compound	space group	functional	remark	result
chalcopyrite-type P₂SnZn	-	PBEsol	the highest polar mode's	TO phonon frequency at Γ 350 cm^-1
BaF₄Ni	Cmc2₁, No. 36	PBE+D3	-	calculated bandgap energy 1.63 eV